{"formula": "CsTlZnSiTe4", "sg": "No. 15", "case": "(001) surface plane", "xc": "DFT (r2SCAN)", "ionization potential [eV]": 4.43}
{"formula": "K4Pt3S5", "sg": "No. 193", "case": "(0001) surface plane", "xc": "DFT (r2SCAN)", "ionization potential [eV]": 2.86}
{"formula": "Y2Al2C3", "sg": "No. 166", "case": "(01-15) surface plane", "xc": "DFT (r2SCAN)", "ionization potential [eV]": 3.21}
{"formula": "Tl3LaS3", "sg": "R-3", "case": "(0001) surface", "xc": "r2SCAN+rVV10", "ionization potential [eV]": 4.65}
{"formula": "SrSn2P2", "sg": "No. 166", "case": "(0001) surface plane", "xc": "r2SCAN+rVV10", "ionization potential [eV]": 3.92}
{"formula": "AlVS4", "sg": "No. 23", "case": "(100) surface plane", "xc": "r2SCAN+rVV10", "ionization potential [eV]": 6.48}
{"formula": "NaCuO2 (sodium cuprate(III))", "sg": "No. 38", "case": "(100) surface plane", "xc": "r2SCAN+U", "ionization potential [eV]": 2.48}
{"formula": "MgPt3O6", "sg": "Cmmm", "case": "(021) surface", "xc": "DFT (r2SCAN)", "ionization potential [eV]": 5.97}